First-principles data

Chlorine trapped by the nitrogen vacancy in Nb₄N₃ in I4/mmm, no. 139 (lowest-energy N site, Cl coordinated by 6 Nb and 8 N) was studied in PBEsol on rescaled r²SCAN geometries (remark: not checked against measurements; includes the vacancy's move to another kind of site), where its binding energy of interstitial chlorine to the vacancy excluding ZPE (positive for attraction) equals 0.91 eV and its Eb(Cl–vacancy) for interstitial Cl (positive = bound, incl. r²SCAN ZPE) equals 0.91 eV.

Within PBEsol on rescaled r²SCAN geometries, chlorine trapped by the titanium vacancy in Ti₅Si₃ in P6₃/mcm, no. 193 (lowest in energy of the symmetry-distinct Ti sites, Cl–Ti coordination number 5) (remark: not checked against measurements; includes the vacancy's move to another kind of site; a site further from the vacancy may bind it more) is found to have a binding energy of interstitial chlorine to the vacancy excluding ZPE (positive for attraction) of -0.04 eV and an Eb(Cl–vacancy) for interstitial Cl (positive = bound, incl. r²SCAN ZPE) of -0.04 eV.

Chlorine trapped by the nitrogen vacancy in Ti₂CN in I4₁/amd, no. 141 (Cl, neighbours: 6×Ti, 8×C, 4×N) was studied in r²SCAN (remark: not checked against measurements; the lowest interstitial has a host atom off its site, which may take a high barrier to reach; in the undisturbed crystal it would dissolve less, bind to vacancies much more strongly and perhaps move faster; the small cell strains the interstitial, raising its energy), where its binding energy of interstitial chlorine to the vacancy excluding ZPE (positive for attraction) equals 6.18 eV and its ZPE-corrected binding energy of interstitial chlorine to the vacancy (positive for attraction) equals 6.18 eV.

Within PBEsol on rescaled r²SCAN geometries, chlorine trapped by the nitrogen vacancy in TaN in P6̄m2, no. 187 (6 Ta and 8 N around the chlorine atom) (remark: not checked against measurements; the small cell strains the interstitial, raising its energy) is found to have a binding energy of interstitial chlorine to the vacancy excluding ZPE (positive for attraction) of 8.55 eV and an Eb(Cl–vacancy) for interstitial Cl (positive = bound, incl. r²SCAN ZPE) of 8.55 eV.